Simulation summary

We ran r²SCAN+D3(BJ) on C22H2F10O2S3 in P-1 (remark: doubtful: it includes the strain energy of another functional's geometry) and found that its formation energy per atom is -0.50 eV atom⁻¹. We ran PBEsol+D3(BJ) on Al3NO7 in R3m (remark: doubtful) and found that its harmonic mean of the directional hole effective masses is 3.522 m0. When AgAu3Al4O8 in Imm2 is calculated with mBJ (remark: doubtful), the harmonic mean of the directional hole effective masses is 0.589 m0. When V2Sb in I4/mmm is calculated with PBEsol, the average volume per atom is 15.3 Å3/atom. When ordered RbAlSe1.5S0.5 in P1 (pressurized to 1 GPa) is calculated with HSE06, the length of lattice vector a is 5.908 Å, the lattice parameter b is 7.002 Å, the c-axis lattice parameter is 7.004 Å, the crystal density is 3.417 g/cm^3, the mean nearest-neighbour (NN) spacing is 2.612 Å and the shortest bond length from Al to its first coordination sphere is 2.243 Å. When Mo4NiGaC2 in P-6m2 is calculated with WC, the N(E) within ~0.2 eV of EF is 0.822 states/eV per atom. We ran LDA on HfSn2PtS8 in P3m1 and found that its theoretical band-gap energy is 0.49 eV. When CaCuO2 in P21/m is calculated with r²SCAN, the shortest bond length from Cu to its first coordination sphere is 1.845 Å and the distance from Cu to its farthest first-shell neighbor is 1.867 Å.